[DFT-r2SCAN] δ-tungsten mononitride(11-20) surface [No. 187], 7.1 Å film (remark: doubtful: it includes the strain energy of another functional's geometry): surface energy = 2.0 J/m²
[PET-MAD-S 1.6 (machine-learned potential)] gallium antimonide(100) surface [No. 119], 13.6 Å film: surface energy = 0.4 J/m²
[optB88-vdW] 3R-MoSe2 [R3m], sheet, 4 layers (remark: doubtful): E_vac − E_CBM = 4.2 eV
[HSE03] ordered Sb2Se1.5Te1.5 [No. 10], two-dimensional structure, 1 layer: calculated band gap Eg = 0.5 eV [lab value: bulk Sb2Se1.5Te1.5 (alloy): optical gap = 0.09 eV (optical properties)]
[HSE03] YInV2O8 [No. 82], neutral v_V defect (site 2 of 2), 24-atom cell: calculated maximum bandgap in the neighbourhood of the Fermi energy = 1.668 eV, calculated E_LUMO − E_HOMO = 0.000 eV, M_tot per cell = 5 Bohr magnetons, largest on-site spin moment = 1.028 Bohr magnetons
[PBEsol+D3(BJ)+U] ordered In0.75Ga0.25Se [No. 156], Sn_Ga defect, 1 in 4 (remark: doubtful: the moment doesn't fit the electron count, so bands are partly filled on this k-mesh): M_tot per cell = 0.555 Bohr magnetons, largest on-site spin moment = 0.098 Bohr magnetons
[optB88-vdW] NbWSe2Te2 [P3m1], Mo substituting for W, 1 in 4 (remark: doubtful): average DOS within approximately ±0.4 eV of the Fermi level = 0.455 states/eV per atom
[DFT-PBEsol] Cd2SSe [P3m1], (11-20) surface, 4.2 Å film: surface energy = 0.3 J/m²
[PBE+D3(BJ)] ordered In0.25Ga0.75Se [No. 156], neutral In_i defect, 32-atom cell, from the pure elements: formation energy = 2.0 eV
[rev-vdW-DF2] NbW3Te8 [No. 6], neutral V_Te defect (site 8 of 8), 24-atom cell, from the pure elements: formation energy = 2.1 eV
[DFT-PBEsol] MgBe2As2 [No. 164]: calculated lowest direct band-gap energy E_dir = 2.430 eV
[DFT-r2SCAN] WMn2Sn(110) surface [No. 225], 4.3 Å film (remark: doubtful): average DOS within approximately ±0.2 eV of the Fermi level = 1.567 states/eV per atom
[DFT-PBEsol] In2GaP2As [Imm2], (010) surface, 6.1 Å film: E_vac − E_CBM = 4.5 eV
[vdW-DF-cx] Ti2NbAl9 [No. 12], neutral V_Ti defect, 36-atom cell, from the pure elements (remark: doubtful: it includes the strain energy of another functional's geometry): formation energy = 2.4 eV
[DFT-r2SCAN] LaNiSi [No. 109], neutral V_Si defect, 30-atom cell: average DOS within approximately ±0.4 eV of the Fermi level = 0.735 states/eV per atom
[PBE+D3(BJ)] SnSSe [No. 156], two-dimensional structure, 3 layers (remark: doubtful): E_vac − E_CBM = 5.2 eV